Q: What does r2SCAN meta-GGA give for YAu9 [P4/m]?
A: The bulk modulus B0 is 132 GPa.